Simulation summary

rev-vdW-DF2 predicts that RuOF adsorbed on O-precovered Ru(0001) with 3.9 O atoms per nm² (surface cell area 1.02 nm²) has a shortest ruthenium-ruthenium bond from adsorbate to surface of 2.34 Å, a smallest bond length between O of the adsorbate and Ru of the surface of 2.00 Å, a Ru–F bond distance in the adsorbate of 1.87 Å and a Ru–O bond distance in the adsorbate of 1.94 Å.